HSE06 run on InBPSb (R3m), -1.5% uniaxial strain along [0001], other dimensions held finished: calculated VBM–CBM gap = 1.13 eV
r2SCAN run on Cs2LiBiBr6 (Fm-3m) finished: calculated VBM–CBM gap = 3.35 eV
HSE12s+SOC run on orthorhombic CrMo2Si (#40) finished: V/N = 13.2 Å3/atom
vdW-DF-cx run on TiWMoSi6 (Fmm2) finished: electronic density of states near the Fermi level (within about 0.2 eV) = 0.321 states/eV per atom
optB86b-vdW run on monoclinic C5Ti6 (#12) (remark: doubtful: it includes the strain energy of another functional's geometry) finished: heat of formation = -0.96 eV per atom
r2SCAN run on Ta5Mo (C2/m), on the lattice of V5Mo finished: mean nearest-neighbor separation = 2.577 Å, mean distance between the Ta site and its first-shell neighbors = 2.700 Å
PBEsol run on monoclinic Ba2Bi2O2Te3 (#12) finished: lowest zone-centre optic mode frequency (negative when imaginary) = 48.14 cm⁻¹
PET-OMat-S+D3(BJ) (machine-learned potential) run on rhombohedral As2STe2 (#166) (remark: without LO-TO splitting) finished: top zone-centre optical mode = 249 cm⁻¹
evGW@r²SCAN run on monoclinic Br2ClSi (#12), under 1 GPa finished: calculated VBM–CBM gap = 7.41 eV
LDA run on tetragonal F5NaORb2Zr (#107) finished: heat of formation = -3.33 eV per atom
RPA@r²SCAN run on monoclinic GaN3Sc2 (#12) finished: heat of formation = -1.42 eV per atom
r²SCAN+D3(BJ) run on triclinic BrHHg (#1) (remark: doubtful) finished: heat of formation = -0.37 eV per atom